With rev-vdW-DF2 on r2SCAN+rVV10 geometries, we obtain for the reaction Nb-O + NH3 → Nb-NH2 + H-O of one molecule with one Nb-O bond in amorphous Nb2O5 (at one 3.39 Å bond picked for a low transition state, with the attacked Nb bonded to 5 O, and the leaving O to 2 Nb at angles of 113° and 134° to the bond) (remark: not checked against measurements; a learned potential made the glass; other bonds change too; the search is unsure in glasses with a metal; counted from a lower form of the glass) a ΔE(free molecule + empty glass → pre-reaction complex) of -0.94 eV. With PBE0-D3(BJ) on r2SCAN+rVV10 geometries, we obtain for the reaction Si-O + NH3 → Si-NH2 + H-O of one molecule with one Si-O bond in amorphous ZrSiO4 (at one 1.67 Å bond picked for a low transition state, with the attacked Si bonded to 4 O, and the leaving O to 1 Si and 2 Zr at angles of 98° and 105° to the bond) (remark: not checked against measurements; a learned potential made the glass; other bonds change too; the search is unsure in glasses with a metal) a ΔE(free molecule + empty glass → pre-reaction complex) of -1.07 eV. With r2SCAN on r2SCAN+rVV10 geometries, we obtain for the reaction Zn-O + NH3 → Zn-NH2 + H-O of one molecule with one Zn-O bond in amorphous InGaZnO4 (at one 1.97 Å bond picked as typical, with the attacked Zn bonded to 5 O, and the leaving O to 1 Zn and 3 In at angles of 92°, 115° and 139° to the bond) (remark: not checked against measurements; a learned potential made the glass; other bonds change too; the search is unsure in glasses with a metal) a ΔE(free molecule + empty glass → pre-reaction complex) of 0.20 eV. With PBE0-D3(BJ) on r2SCAN+rVV10 geometries, we obtain for the reaction Si-CH3 + H2S → Si-SH + CH4 of one molecule with one Si-CH3 bond in Si30C10O55H30 supercell representing OSG (SiCOH) with 1 terminal methyl per 3 Si (for one 1.84 Å Si–C bond selected for low transition-state energy, attacked Si coordinated by 3 O and 1 C, leaving C by 3 H and 1 Si, at 109°, 111° and 112° to the breaking bond) (remark: not checked against measurements; the glass is a bond-switching model) a ΔE(free molecule + empty glass → pre-reaction complex) of -0.48 eV. Calculations on the reaction Si-CH3 + HBr → Si-Br + CH4 of one molecule with one Si-CH3 bond in porous organosilicate glass (SiCOH) with a CH3:Si ratio of 2:3 (Si27C18O45H54 model) (one typical bond, r = 1.84 Å, θ(Si–C–X) = 110°/110°/112°, nearest neighbors of attacked Si: 3 O and 1 C, of leaving C: 3 H and 1 Si) with rev-vdW-DF2 on r2SCAN+rVV10 geometries (remark: not checked against measurements; the glass is a bond-switching model) yield a ΔE(free molecule + empty glass → pre-reaction complex) of -0.30 eV. Calculations on the reaction Si-O + H2 → Si-H + H-O of one molecule with one Si-O bond in Si4O5N2 with an amorphous structure (attack on Si bonded to 2 O and 2 N, cleaving one typical 1.65 Å bond to O that bridges 2 Si at 139°) with r2SCAN on r2SCAN+rVV10 geometries (remark: not checked against measurements; a learned potential made the glass) yield a ΔE(free molecule + empty glass → pre-reaction complex) of 0.24 eV. Calculations on the reaction Si-N + H2 → Si-H + H-N of one molecule with one Si-N bond in hydrogenated amorphous silicon carbonitride (a-SiCN:H, 21 at.% H, Si46N32C26H28 cell) (one representative bond, length 1.81 Å, reacting Si center with 3 N and 1 C neighbors, departing N with 3 Si at 113° and 121° relative to the bond) with r2SCAN+rVV10 (remark: not checked against measurements; the glass is a bond-switching model; other bonds change too; this glass's gap and easiest reactions may be those of defects) yield a ΔE(free molecule + empty glass → pre-reaction complex) of 0.57 eV. Calculations on the reaction Zr-O + NH3 → Zr-NH2 + H-O of one molecule with one Zr-O bond in Zr2Al2O7 with an amorphous structure (one representative bond of length 2.17 Å between the attacked Zr (bound to 7 O) and the departing O (bound to 1 Al and 2 Zr, at 97° and 107° to the bond)) with rev-vdW-DF2 on r2SCAN+rVV10 geometries (remark: not checked against measurements; a learned potential made the glass; other bonds change too; the search is unsure in glasses with a metal) yield a ΔE(free molecule + empty glass → pre-reaction complex) of 1.65 eV. Calculations on the reaction Ge-Se + NH3 → Ge-NH2 + H-Se of one molecule with one Ge-Se bond in amorphous GeSe (at one 2.5 Å bond picked for a low transition state, with the attacked Ge bonded to 2 Se, and the leaving Se to 2 Ge at an angle of 93° to the bond) with r2SCAN+rVV10 (remark: not checked against measurements; a learned potential made the glass) yield a ΔE(free molecule + empty glass → pre-reaction complex) of -0.56 eV. Calculations on the reaction Zn-O + NH3 → Zn-NH2 + H-O of one molecule with one Zn-O bond in ZnSnO3 with an amorphous structure (at one 1.96 Å bond picked for a low product, with the attacked Zn bonded to 4 O, and the leaving O to 3 Zn and 1 Sn at angles of 98°, 109° and 148° to the bond) with r2SCAN+rVV10 (remark: not checked against measurements; a learned potential made the glass; other bonds change too; the search is unsure in glasses with a metal; includes a lasting rearrangement of the glass) yield a ΔE(free molecule + empty glass → pre-reaction complex) of 0.51 eV. With rev-vdW-DF2 on r2SCAN+rVV10 geometries, we obtain for the reaction Sr-O + NH3 → Sr-NH2 + H-O of one molecule with one Sr-O bond in SrTiO3 with an amorphous structure (at one 2.5 Å bond picked as typical, with the attacked Sr bonded to 8 O, and the leaving O to 1 Ti and 4 Sr at angles of 87°, 95°, 104° and 105° to the bond) (remark: not checked against measurements; a learned potential made the glass; other bonds change too; the search is unsure in glasses with a metal) a ΔE(free molecule + empty glass → pre-reaction complex) of 0.55 eV. Calculations on the reaction Si-Si + NH3 → Si-NH2 + H-Si of one molecule with one Si-Si bond in amorphous SiOₓ with x = 1.75 (modelled as Si40O70) (at one 2.37 Å bond picked for a low transition state, with the attacked Si bonded to 2 O and 2 Si, and the leaving Si to 3 O and 1 Si at angles of 103°, 112° and 117° to the bond) with r2SCAN on r2SCAN+rVV10 geometries (remark: not checked against measurements; the glass is a bond-switching model) yield a ΔE(free molecule + empty glass → pre-reaction complex) of -0.21 eV. With PBE0-D3(BJ) on r2SCAN+rVV10 geometries, we obtain for the reaction Si-O + HCl → Si-Cl + H-O of one molecule with one Si-O bond in BPSG (Si28B6P4O75 model, Si:B:P = 14:3:2) (one representative site, d(Si–O) = 1.6 Å, ∠Si–O–Si = 138°, attacked Si bound to 4 O, leaving O to 2 Si) (remark: not checked against measurements; the glass is a bond-switching model) a ΔE(free molecule + empty glass → pre-reaction complex) of -0.39 eV. With rev-vdW-DF2 on r2SCAN+rVV10 geometries, we obtain for the reaction Ge-Se + HBr → Ge-Br + H-Se of one molecule with one Ge-Se bond in GeSe2 with an amorphous structure (scission of one 2.44 Å bond chosen for its low-energy product, with 2 Se around the attacked germanium and 2 Ge subtending 94° at the leaving selenium) (remark: not checked against measurements; a learned potential made the glass) a ΔE(free molecule + empty glass → pre-reaction complex) of -0.13 eV. With PBE0-D3(BJ) on r2SCAN+rVV10 geometries, we obtain for the reaction Si-N + HBr → Si-Br + H-N of one molecule with one Si-N bond in Hf2Si2O5N2 with an amorphous structure (at one Si–N bond (1.78 Å) chosen for its low-lying transition state, where the attacked Si has 2 O and 2 N neighbors and the leaving N has 1 Si and 3 Hf, at 98°, 112° and 136° to the bond) (remark: not checked against measurements; a learned potential made the glass; other bonds change too; the search is unsure in glasses with a metal) a ΔE(free molecule + empty glass → pre-reaction complex) of 0.36 eV. Calculations on the reaction Si-CH3 + CH3OH → Si-OCH3 + CH4 of one molecule with one Si-CH3 bond in organosilicate glass (SiCOH) with one methyl group to each Si (modelled as Si22C22O33H66) (at one 1.86 Å bond picked as typical, with the attacked Si bonded to 2 O and 2 C, and the leaving C to 3 H and 1 Si at angles of 110°, 111° and 112° to the bond) with r2SCAN on r2SCAN+rVV10 geometries (remark: not checked against measurements; the glass is a bond-switching model) yield a ΔE(free molecule + empty glass → pre-reaction complex) of 0.03 eV. Calculations on the reaction Ga-O + NH3 → Ga-NH2 + H-O of one molecule with one Ga-O bond in amorphous Ga2O3 (at one 1.88 Å bond picked as typical, with the attacked Ga bonded to 4 O, and the leaving O to 3 Ga at angles of 123° and 136° to the bond) with r2SCAN+rVV10 (remark: not checked against measurements; a learned potential made the glass; other bonds change too; the search is unsure in glasses with a metal) yield a ΔE(free molecule + empty glass → pre-reaction complex) of 0.47 eV. Calculations on the reaction Si-O + NH3 → Si-NH2 + H-O of one molecule with one Si-O bond in compacted amorphous SiO2 (one representative site, d(Si–O) = 1.62 Å, ∠Si–O–Si = 137°, attacked Si bound to 4 O, leaving O to 2 Si) with PBE0-D3(BJ) on r2SCAN+rVV10 geometries (remark: not checked against measurements; the glass is a bond-switching model; other bonds change too) yield a ΔE(free molecule + empty glass → pre-reaction complex) of -0.04 eV. Calculations on the reaction Si-O + H2S → Si-SH + H-O of one molecule with one Si-O bond in amorphous La2Si2O7 (at one 1.61 Å bond picked for a low transition state, with the attacked Si bonded to 4 O, and the leaving O to 1 Si and 2 La at angles of 99° and 109° to the bond) with r2SCAN on r2SCAN+rVV10 geometries (remark: not checked against measurements; a learned potential made the glass; other bonds change too; the search is unsure in glasses with a metal) yield a ΔE(free molecule + empty glass → pre-reaction complex) of 1.47 eV. With PBE0-D3(BJ) on r2SCAN+rVV10 geometries, we obtain for the reaction Si-O + H2 → Si-H + H-O of one molecule with one Si-O bond in borosilicate glass with four B to 15 Si (modelled as Si30B8O72) (at one 1.63 Å bond picked for a low transition state and for a low product, with the attacked Si bonded to 4 O, and the leaving O to 1 B and 1 Si at an angle of 137° to the bond) (remark: not checked against measurements; the glass is a bond-switching model) a ΔE(free molecule + empty glass → pre-reaction complex) of 0.06 eV. With rev-vdW-DF2 on r2SCAN+rVV10 geometries, we obtain for the reaction Ge-O + NH3 → Ge-NH2 + H-O of one molecule with one Ge-O bond in amorphous GeO2 (at one 1.76 Å bond picked for a low product, with the attacked Ge bonded to 4 O, and the leaving O to 2 Ge at an angle of 142° to the bond) (remark: not checked against measurements; a learned potential made the glass) a ΔE(free molecule + empty glass → pre-reaction complex) of -0.70 eV. Calculations on the reaction Si-N + CH3OH → Si-OCH3 + H-N of one molecule with one Si-N bond in Si2N2O with an amorphous structure (one representative 1.75 Å bond, attacked Si coordinated by 1 O and 3 N, leaving N by 3 Si at 87° and 134° to that bond) with PBE0-D3(BJ) on r2SCAN+rVV10 geometries (remark: not checked against measurements; a learned potential made the glass; other bonds change too) yield a ΔE(free molecule + empty glass → pre-reaction complex) of -0.65 eV. With r2SCAN on r2SCAN+rVV10 geometries, we obtain for the reaction Si-Si + NH3 → Si-NH2 + H-Si of one molecule with one Si-Si bond in silicon-rich a-SiN:H ([H] = 13 at.%, cell composition Si52N56H16) (one typical site, d(Si–Si) = 2.34 Å, attacked Si bound to 3 N + 1 Si, leaving Si to 2 N + 2 Si, ∠(attacked–leaving–neighbor) = 98°, 118°, 121°) (remark: not checked against measurements; the glass is a bond-switching model; other bonds change too) a ΔE(free molecule + empty glass → pre-reaction complex) of 1.32 eV. Calculations on the reaction Si-Si + CH3OH → Si-OCH3 + H-Si of one molecule with one Si-Si bond in hydrogenated amorphous silicon-carbon alloy (a-SiC:H) with 42 at.% H (model composition Si40C44H60) (one typical site, d(Si–Si) = 2.47 Å, attacked Si bound to 3 C + 1 Si, leaving Si to 3 C + 1 Si, ∠(attacked–leaving–neighbor) = 101°, 110°, 119°) with PBE0-D3(BJ) on r2SCAN+rVV10 geometries (remark: not checked against measurements; the glass is a bond-switching model) yield a ΔE(free molecule + empty glass → pre-reaction complex) of 1.82 eV.